Computed values

Formula	Symmetry	System	Functional	Remark	Result
Σ27 (552)[1-10] symmetric tilt grain boundary in fcc Ir	-	-	PBEsol + Landauer transport	the same calculation in r2SCAN missed its lab check	area-specific resistance 0.622 fΩ m²; average reflection probability R 55.4 %; areal Landauer conductance 0.8902 ×10¹⁵ S/m²
Si–N bond-breaking step in wet etching of silicon nitride by aqueous HF (Si(NH2)-NH at one corner of a Si4(NH)6 cage cluster, H at the others)	-	direct mechanism with no adduct intermediate, 3 additional explicit waters, etchant concentration 1 mol/L	ωB97M-V/C-PCM//B3LYP-D4	this method missed its lab check	reactant-complex free energy at 25 °C, referenced to the free reactants 12.0 kJ/mol; Gibbs free energy of the transition state (Si–F formation, Si–N cleavage) relative to the separated reactants at 25 °C 29.3 kJ/mol; ΔG of the product complex vs. separated reactants (25 °C) -101.6 kJ/mol
Br atom loss from gaseous GeFBr to form GeF	-	-	PBE0-D3(BJ)//ωB97X-D3(BJ)	not checked against measurements	energy required to break the bond at T = 0 K 3.64 eV
interstitial H near the interface of HfO2/SiO2 on Si(110)	-	1.7 Å into the amorphous SiO2 from interface 4, the lower (110) face of Si against SiO2, bonded to 1 O at charge +1, bonded to 2 Hf at charge -1	HISS	one site in one model; a metastable level in HSE06; the H stays a proton, with its electrons on the stack's own atoms; a charge may be bound only by the small cell; its depth differs with its charge; the same calculation in HSE06 missed its lab check	energy of the 0/-1 charge transition level above the valence-band maximum of silicon 0.50 eV
amorphous In-Ga-Zn oxide (In:Ga:Zn = 2:1:1)	-	O atom (bonded to 2 In and 2 Zn; 3.47 Å from the defect) at an O vacancy holding one H (charge +1; as H on metal; the missing O was bonded to 2 Ga and 1 Zn; nearest metals Ga at 1.9 Å, Zn at 1.9 Å, Ga at 2.4 Å, Ga at 2.4 Å and Ga at 3.4 Å)	r2SCAN meta-GGA	not checked against measurements; a learned potential made the glass; without the cell's charged background, about 0.2 eV higher per unit of positive charge; with the core hole its sign may differ	initial-state O 1s binding energy relative to the average for oxygen in the defect-free film 0.28 eV; initial-state O 1s core-level binding energy shift relative to the same atom in the defect-free structure 0.06 eV
α-quartz silicon dioxide	#154	complex of a F interstitial defect and N incorporated on the O sublattice (F_i–N_O), most stable configuration of each charge state	r2SCAN meta-GGA	not checked against measurements	relaxation volume in charge state 0 12.6 Å³; formation energy sensitivity to equibiaxial tensile strain in the (001) plane for the defect with charge 0, ∂E_form/∂ε -60 meV/%; dE_f/dε for uniaxial stress ∥ [100] (ε > 0 in tension, q = 0, min. over orientations) -40 meV/%; strain sensitivity of the defect formation energy under [100] uniaxial tensile stress, signed maximum over orientations (q = 0) -4 meV/%
trigonal LN	-	Ru incorporated on the Li sublattice (Ru_Li)	DD-RSH-CAM	less sure for a partly filled d or f shell; an unsure finite-size correction; the carriers may be the host's own; a charge may not be stable	transition level ε(7+/6+) measured from the VBM 0.64 eV; transition level ε(7+/6+) measured down from the CBM 5.66 eV
free-standing HfO2 slab (parent phase: monoclinic P21/c, orientation: (100), cation layers: 6)	-	each face losing 2 O per 27 Å² and gaining 2 F for every O lost	r²SCAN+rVV10	not checked against measurements; the k-mesh can miss a band edge	energy from the valence band maximum to the vacuum level (average of both surfaces) 7.23 eV; mean of the top- and bottom-surface EAs 2.76 eV; calculated energy band gap (counting any surface states) 4.47 eV
AlN	P63mc	P on N's site at the I2 stacking fault on (0001), charge 0	PBEsol on r²SCAN geometries	not checked against measurements	ΔE_seg (site adjacent to the fault plane, nearest position, negative = segregation favored) -0.259 eV
gas-phase dissociative ionization e⁻ + MoCp(OMe) → Mo(OMe) + Cp⁺ + 2 e⁻	-	-	r²SCAN-D4//ωB97X-D3(BJ)	not checked against measurements	thermodynamic energy threshold E_thr at 0 K 12.07 eV
surface step WO2Cl2* + SiH3* → WO2Cl* + SiH3Cl* on the silicon-terminated (112) face of tetragonal WSi2	-	-	RPBE//rev-vdW-DF2	this method puts whole depositions too far uphill	ΔE of reaction with adsorbates at infinite separation 0.23 eV
first transition state in the aqueous cleavage of the Si-O bond of Si(OH)3-OTi(OH)3 (a cluster model of a silicate of Ti) by water	-	3 further explicit waters, in pure water, associative path; at this point: Si-O forms and H transfer	B3LYP-D4/C-PCM	-	length of the Si–O bond to the leaving group 1.685 angstrom; imaginary frequency (absolute value) 670 cm^-1; d(Si–O) of the forming bond 1.885 angstrom; angle between the incoming and leaving groups at the reaction center 88 deg